First-principles data

CrTiO3 (R32), +3% biaxial strain in (0001), no Poisson relaxation
functional: DFT-PBE
remark: doubtful
density of states within about 0.2 eV of the Fermi level: 0.332 states/eV per atom
spin polarisation near the Fermi level: -60.83 %